MnVO3 (P-1) by r2SCAN+U → V NQCC (absolute value) 4.64 MHz, highest nuclear quadrupole resonance frequency of vanadium 0.939 MHz
C12H8Br2CoN4 (Pnnm) by r2SCAN+rVV10 → Br NQCC (absolute value) 118 MHz, highest nuclear quadrupole resonance frequency of bromine 59.3 MHz
Mo2Be3B2 (C2/m) by r2SCAN → B NQCC (absolute value) 0.326 MHz, highest nuclear quadrupole resonance frequency of boron 0.186 MHz
Zr4Cr (I4/m) by r2SCAN → Cr NQCC (absolute value) 1.54 MHz, highest nuclear quadrupole resonance frequency of chromium 0.859 MHz
SrCoPuO5 (C2/c) by r2SCAN+U → Co NQCC (absolute value) 27.4 MHz, highest nuclear quadrupole resonance frequency of cobalt 5.84 MHz
Sr2Pt4BiAs3 (P-4m2) by r2SCAN → Bi NQCC (absolute value) 411 MHz, highest nuclear quadrupole resonance frequency of bismuth 68.5 MHz
CaPd2Sb2 (I4/mmm) by r2SCAN → Pd NQCC (absolute value) 14.9 MHz, highest nuclear quadrupole resonance frequency of palladium 4.46 MHz, principal EFG component Vzz at the Sb site 16.7 ×10²¹ V/m², Sb-site field-gradient asymmetry parameter 0.00, Sb NQCC (absolute value) 220 MHz, highest nuclear quadrupole resonance frequency of antimony 66.0 MHz
SrRu2Al2B (P4/mmm) by r2SCAN → Ru NQCC (absolute value) 86.7 MHz, highest nuclear quadrupole resonance frequency of ruthenium 24.5 MHz, principal EFG component Vzz at the Al site -0.47 ×10²¹ V/m², Al-site field-gradient asymmetry parameter 0.00, Al NQCC (absolute value) 1.67 MHz, highest nuclear quadrupole resonance frequency of aluminum 0.500 MHz
KVHSe2O7 (P21/m) by r2SCAN+U → V NQCC (absolute value) 9.94 MHz, highest nuclear quadrupole resonance frequency of vanadium 2.13 MHz, principal EFG component Vzz at the H site 0.52 ×10²¹ V/m², H-site field-gradient asymmetry parameter 0.71, H NQCC (absolute value) 0.036 MHz, highest nuclear quadrupole resonance frequency of hydrogen 0.033 MHz
ScPdIn2 (Cmcm) by r2SCAN → Pd NQCC (absolute value) 54.0 MHz, highest nuclear quadrupole resonance frequency of palladium 15.3 MHz, principal EFG component Vzz at the In site 7.02 ×10²¹ V/m², In-site field-gradient asymmetry parameter 0.05, In NQCC (absolute value) 131 MHz, highest nuclear quadrupole resonance frequency of indium 21.8 MHz
BaY2ZnO5 (Pnma) by r2SCAN → Zn NQCC (absolute value) 13.5 MHz, highest nuclear quadrupole resonance frequency of zinc 4.04 MHz
TaV2Pt (P42/mmc) by r2SCAN → V NQCC (absolute value) 2.33 MHz, highest nuclear quadrupole resonance frequency of vanadium 0.457 MHz